Simulation summary

compound & symmetry & case & theory & remark & result \\
\hline
hydroxylated m-ZrO$_{2}$($\bar{1}$11) at a bridging OH coverage of 4.5 nm⁻² & - & C atom (in C3H9Si; bonded to 3 H and Si; one of 3 alike) of reacted SiMe3Cl (split into C3H9Si (on O) and Cl (on Zr)), surface coverage 0.75 nm⁻² & r2SCAN ΔSCF on r2SCAN+rVV10 geometries & not checked against measurements; other products may be lower & core-level C 1s binding-energy shift (relative to C bonded to 3 H and Si in gaseous SiMe3Cl) -1.04 eV; initial-state part of the C 1s shift (relative to C bonded to 3 H and Si in gaseous SiMe3Cl) 0.14 eV; final-state (screening) part of the C 1s shift (relative to C bonded to 3 H and Si in gaseous SiMe3Cl) -1.18 eV \\
gas-phase reaction YCl → Y + Cl & - & - & CCSD(T)//PBE0-D3(BJ) & not checked against measurements; the program warned about an electronic state & bond dissociation enthalpy at 298 K 510.6 kJ/mol \\
the aqueous reaction H2O2 + Al(OH)2(OAl(OH)2(H2O))(H2O) → Al(OH)2(OOH)(H2O) + Al(OH)3(H2O) & - & undissociated molecules at 1 mol/L in pure water, no explicit solvent & DLPNO-CCSD(T)/CBS//B3LYP-D4 plus ωB97M-V/SMD solvation & checked against only a few measurements & Gibbs energy of reaction at 25 °C 48.1 kJ/mol \\
a-InGaZnO$_{4}$ functionalized with OH at 6.9 groups/nm² & - & F atom (in C5HF6O2; bonded to C; one of 6 alike) of reacted hexafluoroacetylacetone (enol) (split into C5HF6O2 (on Ga) and H (on O)), surface coverage 0.86 nm⁻² & PBEsol ΔSCF on r2SCAN+rVV10 geometries & not checked against measurements; one small patch, and a learned potential made the glass; the surface is metastable, as it has a lower form; other products may be lower & core-level F 1s binding-energy shift (relative to F bonded to C in gaseous Hhfac, 1.35 Å from its heavy neighbour) -1.02 eV \\
clean Ru(0001) compared with amorphous HfO$_{2}$ with an OH density of 6.7 nm⁻² & - & initial uptake of HfCl4 after the inhibitor butanal (100 Pa; a layer with a one-molecule gap in each cell wherever it stays), precursor pressure of 10 Pa & transition-state theory on r2SCAN+rVV10 (no better than guessing on published processes) & this method missed its lab check on sticking probabilities; first steps on ideal surfaces, not a film's selectivity; one patch of a glass that a learned potential made; this approach missed its lab check on selectivity; uptake on HfO2 is rough; uptake on Ru(0001) may be too high & log10 of the uptake rate on Ru(0001) over that on HfO2 (150 °C) 0.0; log10 of the uptake rate on Ru(0001) over that on HfO2 (250 °C) 0.0; log10 of the uptake rate on Ru(0001) over that on HfO2 (350 °C) 0.0 \\
amorphous mixed oxide of indium, gallium and zinc in the atomic proportions 1:1:4 & - & H atom (neighbours Ga at 1.61 Å (which has 3 O), Zn at 2.04 Å (4 O), Zn at 2.21 Å (4 O); nearest O at 2.52 and 2.60 Å) at an O vacancy holding two H (charge 0; as two H on metals; the missing O was bonded to 2 Ga and 1 Zn; nearest metals Zn at 1.9 Å, Ga at 1.9 Å, Ga at 2.1 Å, Ga at 3.0 Å and Ga at 3.1 Å) & DFT-r2SCAN & such values missed their lab check, which had only other elements; a learned potential made the glass; includes a lasting rearrangement of the glass & quadrupole coupling C_Q of ²H 0.064 MHz; field-gradient asymmetry η 0.20 \\
cubic diamond (carbon) & - & B$_\text{i}$ center, zero net charge, N↑ − N↓ = 1 & r2SCAN + T-matrix and Boltzmann transport & this method missed its lab check; leaves out scattering by the defect's spin or reorientation & lattice thermal conductivity at 300 K (1e17 defects/cm³) 2330 W/(m K); lattice thermal conductivity at 300 K (1e18 defects/cm³) 2190 W/(m K); lattice thermal conductivity at 300 K (1e19 defects/cm³) 1540 W/(m K); lattice thermal conductivity at 300 K (1e20 defects/cm³) 658 W/(m K); lattice thermal conductivity at 300 K (1e21 defects/cm³) 237 W/(m K) \\
corundum (aluminum oxide) & - & H$_\text{i}$–F$_\text{O}$ complex, charge -2, atom: F with 2 Al at 1.71 to 1.83 Å and 1 O at 2.22 Å, part of the defect & r2SCAN ΔSCF & such values missed their lab check, which had only other elements & core-level F 1s binding-energy shift (relative to F on O's site at charge +1) -3.55 eV; initial-state part of the F 1s shift (relative to F on O's site at charge +1) -3.62 eV; final-state (screening) part of the F 1s shift (relative to F on O's site at charge +1) 0.07 eV \\
zinc-blende silicon carbide & - & Sn$_\text{i}$ center, lowest-energy state along the hop path & DFT-PBEsol & a rival form or path lies close; not checked against measurements & lowest principal value of the elastic dipole (positive if it expands the crystal) (charge +4, Fermi level at the valence band top) 27.4 eV; middle principal value of the elastic dipole (positive if it expands the crystal) (charge +4, Fermi level at the valence band top) 27.7 eV; highest principal value of the elastic dipole (positive if it expands the crystal) (charge +4, Fermi level at the valence band top) 27.7 eV \\
rhombohedral LAO & - & Ti$_\text{i}$ center, atoms exchanged with reservoirs of the pure elements & DFT-HSE06 & a lower state may be missing; a hybrid suits this metal reservoir poorly; not checked against measurements & formation energy with Fermi level at valence band top (charge +2) -0.96 eV; formation energy with Fermi level at valence band top (charge +1) 2.74 eV; formation energy with Fermi level at valence band top (charge 0) 7.74 eV \\
amorphous mixed oxide of indium, gallium and zinc in the atomic proportions 2:1:1 & - & O atom (bonded to 2 In and 2 Zn; 3.43 Å from the defect) at an O vacancy (charge 0; the missing O was bonded to 2 Ga and 1 Zn; nearest metals Zn at 1.5 Å, Ga at 1.6 Å, Ga at 2.3 Å, Ga at 2.5 Å and Ga at 3.4 Å) & LAK on r2SCAN geometries & such values missed their lab check; a learned potential made the glass & quadrupole coupling C_Q of ¹⁷O 1.13 MHz \\
Si(100)-(2×1), with one H on each dimer atom, after replacing 5.1 H per nm² by Br & - & removal of one surface atom as SiBr(g), 1.18 nm² cell & HSE06//r2SCAN+rVV10 & not checked against measurements; an upper bound & removal energy (at the easiest site found, with any ligands taken from the surface) 5.96 eV \\
wurtzite-structure AlN containing 12.5 at.% strontium and 12.5 at.% zirconium relative to total cations & - & no applied stress, one SQS realization with cell contents Al$_{36}$Sr$_{6}$Zr$_{6}$N$_{48}$ & r2SCAN+rVV10 & this method missed its lab check & optical permittivity perpendicular to c 5.06; optical permittivity along c 5.21 \\
Ge (germanium) & Fd$\bar{3}$m & under (111)[11$\bar{2}$] shear, all other stress components relaxed & RPBE & - & true shear stress (at 21% shear strain) 4.77 GPa; true shear stress (at 24.5% shear strain) 4.94 GPa; true shear stress (at 28% shear strain) 4.96 GPa; true shear stress (at 31.5% shear strain) 4.86 GPa \\
free pair of neutral sodium and cesium atoms & - & lowest-lying state found, classical elastic scattering, repulsive part of the interaction, Cs initially at rest, vs. Na lab kinetic energy & scalar-relativistic r2SCAN & not checked against measurements & nuclear stopping cross section (at 117 eV) 117 eV Å²; nuclear stopping cross section (at 352 eV) 201 eV Å²; nuclear stopping cross section (at 1173 eV) 335 eV Å² \\
gas-phase reaction Al(C2H5)3 → AlH(C2H5)2 + C2H4 & - & - & r2SCAN+rVV10//PBE0-D3(BJ) & the same calculation in ωB97M-V missed its lab check & reaction enthalpy at 298 K 128.5 kJ/mol \\
SiH$_{2}$F_ad → SiHF_ad + H_ad on PtSi (011) (Si-terminated, axes b < a < c) & - & - & RPBE//rev-vdW-DF2 & - & activation barrier from the adsorbed reactant 0.65 eV \\
W & Im-3m & Pt on W's site & DFT-PBEsol & this method missed its lab check & relaxation volume -0.3 Å³; slope of the formation energy with tensile biaxial strain in the (110) plane 6 meV/%; slope of the formation energy with tensile strain under uniaxial stress along [100] 2 meV/% \\
In-Ga-O in the amorphous phase (In:Ga at. ratio 1:1) & - & Ga atom (bonded to 5 O at 1.82 to 2.17 Å), no defects, quench #2 & LAK on r2SCAN geometries & such values missed their lab check; a learned potential made the glass & quadrupole coupling C_Q of ⁷¹Ga -13.2 MHz \\
thermal-mode ALD of WSi$_{2}$, step 1 WOCl$_{4}$, step 2 SiH$_{2}$I$_{2}$, on the Si-terminated tetragonal WSi$_{2}$(112) growth surface & - & doses: 10 Pa for 2 s then 100 Pa for 10 s, with 5 s purges & a mean-field microkinetic model on optB88-vdW//rev-vdW-DF2 (worse than guessing on published processes) & this model missed its lab check; some by-products' volatility is assumed; saturation is unsure, as dense layers rebuild the surface; no growth of WSi2, with solid SiO2 favoured; that may be false, as this functional puts deposition too far uphill; not yet steady & net Si growth per cycle (200 °C) 0.00 atoms/nm²; net W growth per cycle (200 °C) 0.00 atoms/nm²; net Si growth per cycle (300 °C) 0.095 atoms/nm²; net W growth per cycle (300 °C) 0.00 atoms/nm² \\
niobium and nitrogen co-doped monoclinic Hf$_{0.5}$Zr$_{0.5}$O$_{2}$ (P21/c) with cation-site and anion-site dopant fractions of 6.25% and 3.12% respectively & - & no applied stress, one SQS realization with cell contents Hf$_{15}$Zr$_{15}$Nb$_{2}$O$_{62}$N$_{2}$ & DFT-HSE06 & not checked against measurements & computed band gap (counting any defect levels) 4.58 eV \\
amorphous SiO$_{2}$ with 4.1 OH per 100 Å² of surface & - & reaction O-H* + Hf(MeCp)2Me(OMe) → O-Hf(MeCp)2Me* + MeOH (Hf(MeCp)2Me(OMe) = methoxo(methyl)bis(methylcyclopentadienyl)hafnium) at a full inhibitor layer of butylphosphonic acid (bound by BuPO3H2 + OH* → PC4H10O3* + H2O; 3.4 per nm²), 1.45 nm² periodic slab model & rev-vdW-DF2//r2SCAN+rVV10 & not checked against measurements; a spectator ligand has slipped on or left its metal; one patch of a glass that a learned potential made; the slab has a lower form & reaction energy (from the separated reactants to the adsorbed products) 2.58 eV \\
amorphous In-Ga-Zn oxide (In:Ga:Zn = 4:1:1) & - & O atom (bonded to 2 In and 2 Zn; 3.74 Å from the defect) at an O vacancy holding two H (charge 0; as two H on metals; the missing O was bonded to 4 In; nearest metals In at 2.2 Å, In at 2.2 Å, In at 2.2 Å, In at 2.3 Å and In at 3.7 Å) & DFT-r2SCAN & not checked against measurements; a learned potential made the glass; includes a lasting rearrangement of the glass; with the core hole its sign may differ & initial-state O 1s binding-energy shift (relative to its element's mean in the defect-free film) -0.01 eV; initial-state O 1s binding-energy shift (relative to the same atom without the defect) -0.17 eV \\
TiB$_{2}$ (titanium diboride) & P6/mmm & migration of the O interstitial, direction of minimum diffusion coefficient: [001] & r2SCAN+rVV10 + harmonic transition-state theory on rescaled r2SCAN geometries and vibrations & not checked against measurements; most of the impurity would be trapped at vacancies, so a measured diffusivity would be lower & log10 of the diffusivity in m²/s (100 °C) -20.3; log10 of the diffusivity in m²/s (400 °C) -13.7; log10 of the diffusivity in m²/s (800 °C) -10.7; activation energy of diffusion (Arrhenius slope at 400 °C) 1.08 eV; log10 of the diffusion prefactor D0 in m²/s (400 °C) -5.6 \\
aqueous cleavage of the Sn-O bond of Sn(OH)3-OZn(OH)(H2O)2 (a cluster model of an oxide of In, Ga, Zn or Sn, such as IGZO or ITO) by HF2⁻ & - & 3 additional explicit waters, etchant concentration 1 mol/L, via initial coordination of the entering group to the metal & ωB97M-V/C-PCM//B3LYP-D4 & this method missed its lab check; the metal has fewer neighbors than in many solids, so may react far more easily than its film; the metal may hold too few waters; ωB97M-V's barriers on metals are below measured ones; forms with a further bridge, which can be much lower, were left out & Gibbs energy barrier at 25 °C (largest rise from the reactants or any minimum reached first, even off the path) 84.0 kJ/mol; log10 of the Eyring rate per bond in s⁻¹ (25 °C, 1 mol/L of etchant) -1.9 \\
o-RuScSi & - & r2SCAN-relaxed structure, b < a < c & HSE06 + Boltzmann transport with a constant mean free path & the same calculation in r2SCAN missed its lab check; so anisotropic that a polycrystal's value can lie far from the mean & ordinary weak-field Hall coefficient at 295 K (negative if electron-like) (field along a) 2.73 ×10⁻¹⁰ m³/C; ordinary weak-field Hall coefficient at 295 K (negative if electron-like) (field along b) 6.32 ×10⁻¹⁰ m³/C; ordinary weak-field Hall coefficient at 295 K (negative if electron-like) (field along c) 4.64 ×10⁻¹⁰ m³/C; ordinary weak-field Hall coefficient at 295 K (negative if electron-like) (averaged over directions) 4.56 ×10⁻¹⁰ m³/C \\
Si-terminated MnP-type RhSi(011) with one Si atom replaced by As at a depth of 2.6 Å & - & axis convention b < a < c & BEEF-vdW on rescaled rev-vdW-DF2 geometries & the same calculation in rev-vdW-DF2 missed its lab check on pure metals & substitution energy (As taken from gaseous AsH3 minus 3/2 H2, Si returned to solid Si) 0.21 eV; segregation energy (from the like site 4.2 Å deep, negative if this site is favored) 0.16 eV \\
single F-for-O substitution in an amorphous oxide with cation composition In:Ga:Zn = 5:1:3 & - & O site originally coordinated by two Zn (1.91, 1.98 Å) and two In (2.29, 2.50 Å), Fermi level at the CBM, relative to ½F$_{2}$ and ½O$_{2}$ & DFT-r2SCAN & a learned potential made the glass; not checked against measurements; one site in one model; includes a lasting rearrangement of the glass & formation energy (charge +1) -2.05 eV \\
elementary step SiF$_{2}$* + * → SiF* + F* on TaSi$_{2}$(10$\bar{1}$2) with Si termination & - & - & optB88-vdW//rev-vdW-DF2 & not checked against measurements & reaction energy (each species adsorbed separately) -0.07 eV \\
monoclinic (P21/c) ZrO2 with Y on 12.5% of the cation sites and W on 6.25% of the cation sites & - & stress-free, one quasi-random Zr26Y4W2O64 cell & r2SCAN+rVV10 & not checked against measurements & Hill bulk modulus 152 GPa; Hill shear modulus 87 GPa \\
Mo-terminated A15 Mo3Si(001) / 7 O atoms per nm² / Mo2Si-terminated A15 Mo3Si(001) junction & - & bottom-to-top order, close-packed directions parallel & DFT-r2SCAN & an idealized interface & mean Bader charge of the interlayer's O atoms -1.32 e; shortest O-Si distance 1.73 Å; shortest O-Mo distance 2.01 Å \\
Mg_In-H complex near the a-HfO$_{2}$/a-In$_{2}$O$_{3}$ interface & - & 3.0 Å from interface 1 on the amorphous In$_{2}$O$_{3}$ side & HISS & one site in one model; not checked against measurements & binding energy (positive if bound) relative to a free H atom (charge 0 before and after) 5.51 eV; binding energy (positive if bound) relative to a free H atom (Fermi level at the CBM of amorphous In2O3) 3.65 eV \\